Q: What does HSE give for Na6Mn2C2AsPO14 [Pm, monoclinic] (remark: doubtful: it includes the strain energy of another functional's geometry)?
A: The ΔH_mix relative to Na3MnCPO7 (P21/m) and Na3MnCAsO7 (P21/m) is 1.852 meV atom⁻¹.